First-principles data

polar orthorhombic (Pca21) ZrO2 with Al on 12.5% of the cation sites and compensating vacancies on 3.12% of the O sites, with the dopants clustered on neighbouring sites, stress-free, Zr28Al4O62 cell; DFT-r2SCAN (remark: not checked against measurements; uncertain, as one strain is very soft); Hill bulk modulus 161 GPa; Hill shear modulus 72 GPa
ZrO2:Tb (18.8 cat%) in the monoclinic P21/c phase with compensating V_O on 4.69% of sites, zero stress, one Zr26Tb6O61 special quasirandom structure (SQS); r2SCAN+rVV10 (remark: not checked against measurements); Hill bulk modulus 174 GPa; Hill shear modulus 80 GPa
polar orthorhombic (Pca21) Hf0.25Zr0.75O2 with Si on 3.12% of the cation sites, stress-free, one quasi-random Zr24Hf7SiO64 cell; DFT-r2SCAN (remark: not checked against measurements); Hill bulk modulus 191 GPa; Hill shear modulus 96 GPa
Hf0.5Zr0.5O2 (polar orthorhombic, No. 29) doped with Ga on 3.12% of cation sites and F on 1.56% of anion sites, zero stress, one Zr16Hf15GaO63F special quasirandom structure (SQS); DFT-r2SCAN (remark: not checked against measurements); Hill bulk modulus 205 GPa; Hill shear modulus 106 GPa
HfO2 (polar orthorhombic, No. 29) doped with Al on 6.25% of cation sites and H on 3.12% of anion sites, zero stress, one Hf30Al2O62H2 special quasirandom structure (SQS); DFT-HSE06 (remark: not checked against measurements); Hill bulk modulus 205 GPa; Hill shear modulus 107 GPa
polar orthorhombic (Pca21) HfO2 with Sr on 6.25% of the cation sites and W on 6.25% of the cation sites, stress-free, one quasi-random Hf28Sr2W2O64 cell; DFT (LDA) (remark: not checked against measurements); Hill bulk modulus 219 GPa; Hill shear modulus 107 GPa
Hf0.5Zr0.5O2 (polar orthorhombic, No. 29) doped with Ta on 12.5% of cation sites and N on 6.25% of anion sites, zero stress, one Hf14Zr14Ta4O60N4 special quasirandom structure (SQS); DFT-PBEsol (remark: not checked against measurements); Hill bulk modulus 220 GPa; Hill shear modulus 110 GPa